crystal & case & method & remark & result \\
\hline
a-Ta2O5 with a surface OH coverage of 4.7 per nm² & reaction O-H* + MoO2Cl2 → O-MoOCl2(OH)* at a full inhibitor layer of ethanol (bound by EtOH + OH* → C2H5O* + H2O; 4.7 per nm²), less one molecule per cell,, 1.27 nm² supercell, gas pressure 10 Pa & transition-state theory on rev-vdW-DF2//r²SCAN+rVV10 & not checked against measurements; one patch of a glass that a learned potential made; the product can fall back, so it assumes a further step that takes 1 s; the slab has a lower form; with estimated vibrations & lg(r_net / s⁻¹) per site, competing pathways excluded, T = 250 °C -9.6; lg(r_net / s⁻¹) per site, competing pathways excluded, T = 400 °C -10.6; lg(r_net / s⁻¹) per site, competing pathways excluded, T = 550 °C -11.1 \\
gas-phase reaction CH3CH2CH2CH3 → 2 C2H5 & - & r²SCAN-D4//PBE0-D3(BJ) & - & molar reaction enthalpy at 298 K 326.5 kJ/mol \\